Calculated properties

Within r2SCAN, the Ca2 Ni1 Pd2(131) surface (Cmce, No. 64) (spin-restricted) is found to have a γ_surf of 1.05 J/m2.
The (20-1) surface of LiCa3Ga3 (C2/m) was studied in PBEsol, where its γ_surf equals 0.64 J/m2.
the Ga1 Ni2(21-30) surface (P63/mmc, No. 194) (spin-restricted) was studied in r2SCAN, where its γ_surf equals 1.94 J/m2.
the B1 magnesium monosulfide(100) surface was studied in r2SCAN, where its γ_surf equals 0.49 J/m2.